DFT results

[r²SCAN+rVV10] Au3Se4Ta [P-43m, no. 215]: bulk modulus = 35 GPa
[r²SCAN+rVV10] As3IO9Sr2 [P-3, no. 147]: bulk modulus = 56 GPa
[r2SCAN] CdCu2O4 [Fd-3m, no. 227]: bulk modulus = 166 GPa
[r2SCAN] Al2Co2Ge2Mn2Sr [P4mm, no. 99]: bulk modulus = 75 GPa
[r2SCAN] beryllium silicate [I-4, no. 82]: bulk modulus = 159 GPa; vs measured: Be2SiO4 (phenakite, R-3): bulk modulus = 208.6 GPa (298 K)
[r2SCAN] LiO3Tc [R3c, no. 161]: bulk modulus = 159 GPa
[PBEsol] MgTi2VN4 [I-4m2]: bulk modulus = 264 GPa
[r2SCAN] Ru3B4 [P63/mmc]: bulk modulus = 318 GPa
[r2SCAN] B4HoMn [Pbam, no. 55]: bulk modulus = 193 GPa
[r²SCAN+rVV10] FrNdPo2 [P6_3/mmc, no. 194]: bulk modulus = 26 GPa
[r2SCAN] FeO4Os [P2/c, no. 13]: bulk modulus = 177 GPa
[r2SCAN] AuMg [I4_1/amd, no. 141]: bulk modulus = 97 GPa
[r2SCAN] B2C2Ti3 [R-3m, no. 166]: bulk modulus = 256 GPa
[r2SCAN] Co2InLa2 [Cmmm, no. 65]: bulk modulus = 58 GPa
[r²SCAN+U] iron(II) titanate [P-1, no. 2]: bulk modulus = 185 GPa; vs measured: FeTiO3 (ilmenite, R-3): bulk modulus = 170 GPa (298 K)
[r2SCAN] LiAgFeNbO5 [Cmc21]: bulk modulus = 113 GPa